At the GGA-PBEsol level, the band of the antisymmetric C-H stretch of CH3 bonded to O (4 modes per cell) at the reacting site after the step O-Hf(OMe)3* + H2S → O-Hf(OMe)2(SH)* + MeOH (earlier: Hf(OMe)4 monomer binds at O-H and loses OMe as MeOH) on OH-terminated α-cristobalite SiO₂(101) with 4.9 single Si-OH groups per nm² (1.6 nm² cell) (remark: the product may have lower forms) shows a mean length of the stretching bonds of 1.106 Å.